Q: What does PBE give for HgZnS2 (#8) (+0.8% biaxial strain in the (001) plane)?
A: The volume per atom is 23.5 Å³/atom.

Task: estimate the TPSS result for bcc niobium.
Answer: electronic DOS in a window of about ±0.2 eV centered on the Fermi energy 1.546 states/eV per atom and Fermi-surface average of vF 5.533 10⁵ m/s

Task: estimate the PET-OMat-S (machine-learned potential) result for GeY2Te4 (I-4m2).
Answer: E_f -0.97 eV atom⁻¹

Task: estimate the GW (G0W0@PBE) result for In2TeSe (#186).
Answer: computed lowest direct bandgap 0.626 eV

Task: estimate the PBEsol result for an isolated sheet of lead selenide (PbSe) (+1% uniaxial strain in its plane, at right angles to a shortest lattice vector, other dimensions held).
Answer: lowest Γ-point phonon frequency excluding acoustic modes (imaginary reported as negative) 34.89 1/cm

Q: What does PBEsol give for Cs5RbI6 (#164)?
A: The elastic stiffness constant C13 is 8.72 GPa, the elastic stiffness constant C33 is 13.23 GPa and the elastic stiffness constant C44 is 8.27 GPa.

Task: estimate the PBE result for Al2CoNi (P4/mmm).
Answer: net magnetic moment μ 0.14 Bohr magnetons per atom

Task: estimate the PET-OMAD-S (machine-learned potential) result for Sn2Ge3SiN8 (#8) (+1.2% uniaxial strain along [001]).
Answer: volume per atom 10.8 Å³/atom

Q: What does PBE+D3(BJ) give for VSn3S4Se4 (#164)?
A: The electronic DOS in a window of about ±0.4 eV centered on the Fermi energy is 0.253 states/eV per atom, the near-EF spin polarization is 67.27 % and the largest single-site spin moment (m_max) is 1.285 Bohr magnetons.

Q: What does PBEsol give for SnGeSi14 (P-42m) (-1.5% uniaxial strain along [100])?
A: The E_strained − E_unstrained is 1.622 meV atom⁻¹ and the applied uniaxial stress (σ > 0 for tension) is -1.615 GPa.

Q: What does PBE+D3(BJ) give for NbSTe (P-6m2) (P-6m2 order with 5% unlike pairs)?
A: The energy measured from that of the P-6m2 ordering with an unlike-pair fraction of 30% is 4.763 meV atom⁻¹.

Q: What does r2SCAN give for aluminum tantalate (AlTaO4) (#109) (remark: doubtful: it includes the strain energy of another functional's geometry)?
A: The E_f is -3.21 eV atom⁻¹.